DFT results

- KCaBiI6 in P312: r2SCAN+D3(BJ)+SOC calculated smallest direct gap 2.174 eV
- Sc3GeN in Cmcm, Hf_Sc (14-fold site), 1/18 substitution: DFT (r2SCAN) near-Fermi-level density of states (DOS, window half-width ≈ 0.4 eV) 0.590 states/eV per atom
- Nb2W3Mo4 (11-20) in P-3m1, 8.9 Å thick film: DFT (r2SCAN) E_vac − EF 4.57 eV
- Co3Zn2Ge2 (0001) in R-3m, 6.4 Å thick film: PBEsol+DMFT long-time d-shell moment in the paramagnet (maximum over sites) 0.222 μ_B, largest unscreened (instantaneous) d-shell local moment 1.365 μ_B, mass enhancement m*/m 1.337